{"formula": "SnGe", "sg": "#44", "case": "+2% strain applied along the [010] axis", "xc": "SCAN", "near-Fermi-level density of states (DOS, window half-width ≈ 0.2 eV) [states/eV per atom]": 0.089}
{"formula": "Zr₃AlN", "sg": "#63", "case": "(001)-plane biaxial strain: -1%", "xc": "PBE", "near-Fermi-level density of states (DOS, window half-width ≈ 0.2 eV) [states/eV per atom]": 0.603, "total energy per atom referenced to zero strain [meV/atom]": 3.199, "average in-plane stress (σxx + σyy)/2 (tensile > 0) [GPa]": -2.812}
{"formula": "cubic LuH₂", "case": "(111)-plane biaxial strain: +0.5%", "xc": "PBEsol", "near-Fermi-level density of states (DOS, window half-width ≈ 0.2 eV) [states/eV per atom]": 0.193, "mean carrier speed at the Fermi energy [10⁵ m/s]": 7.167, "total energy per atom referenced to zero strain [meV/atom]": 0.268, "average in-plane stress (σxx + σyy)/2 (tensile > 0) [GPa]": 1.140}
{"formula": "BiTe", "sg": "#216", "xc": "PBE", "near-Fermi-level density of states (DOS, window half-width ≈ 0.2 eV) [states/eV per atom]": 0.840, "mean carrier speed at the Fermi energy [10⁵ m/s]": 6.074}
{"formula": "Pt2Cu3Al5", "sg": "P4/mmm", "case": "+0.75% biaxial strain in the (001) plane", "xc": "revPBE", "remark": "doubtful", "near-Fermi-level density of states (DOS, window half-width ≈ 0.2 eV) [states/eV per atom]": 0.316}
{"formula": "Ti₂CN", "sg": "#123", "case": "(100)-plane biaxial strain: +1%", "xc": "PBE", "near-Fermi-level density of states (DOS, window half-width ≈ 0.2 eV) [states/eV per atom]": 0.326, "mean carrier speed at the Fermi energy [10⁵ m/s]": 5.831, "total energy per atom referenced to zero strain [meV/atom]": 3.334, "average in-plane stress (σxx + σyy)/2 (tensile > 0) [GPa]": 5.549}
{"formula": "ScNbH2", "sg": "Pmmm", "xc": "LDA", "near-Fermi-level density of states (DOS, window half-width ≈ 0.2 eV) [states/eV per atom]": 0.486}
{"formula": "rock-salt GeC", "sg": "Fm-3m", "xc": "LAK", "near-Fermi-level density of states (DOS, window half-width ≈ 0.2 eV) [states/eV per atom]": 0.355, "mean carrier speed at the Fermi energy [10⁵ m/s]": 6.998}
{"formula": "PtSeTe", "case": "2D sheet, strained +1% along both in-plane axes", "xc": "LDA", "near-Fermi-level density of states (DOS, window half-width ≈ 0.2 eV) [states/eV per atom]": 0.311}
{"formula": "Sr₂CuO₄", "sg": "#139", "case": "+1.5% strain applied along the [001] axis", "xc": "vdW-DF", "remark": "doubtful", "near-Fermi-level density of states (DOS, window half-width ≈ 0.2 eV) [states/eV per atom]": 0.610}
{"formula": "Ti₂Ga₂SnGe", "sg": "#99", "case": "under biaxial strain of -3.6% in the (001) plane, other dimensions fixed", "xc": "PBEsol", "near-Fermi-level density of states (DOS, window half-width ≈ 0.2 eV) [states/eV per atom]": 0.530, "total energy per atom referenced to zero strain [meV/atom]": 34.82, "average in-plane stress (σxx + σyy)/2 (tensile > 0) [GPa]": -9.680}
{"formula": "Rb₂WTlF₆", "sg": "#225", "xc": "vdW-DF-cx", "near-Fermi-level density of states (DOS, window half-width ≈ 0.2 eV) [states/eV per atom]": 1.593}
{"formula": "SnReS₄", "sg": "#10", "xc": "r2SCAN+rVV10", "near-Fermi-level density of states (DOS, window half-width ≈ 0.2 eV) [states/eV per atom]": 0.623}
{"formula": "ZrSnSe₄", "sg": "#10", "case": "using the TiSnSe₄ cell parameters", "xc": "PBE+D3(BJ)", "near-Fermi-level density of states (DOS, window half-width ≈ 0.2 eV) [states/eV per atom]": 0.243}
{"formula": "CdAgCu", "sg": "#74", "xc": "AM05", "near-Fermi-level density of states (DOS, window half-width ≈ 0.2 eV) [states/eV per atom]": 0.338}
{"formula": "NiAs-type IrSn", "sg": "P63/mmc", "xc": "r2SCAN", "near-Fermi-level density of states (DOS, window half-width ≈ 0.2 eV) [states/eV per atom]": 0.376, "mean carrier speed at the Fermi energy [10⁵ m/s]": 7.919}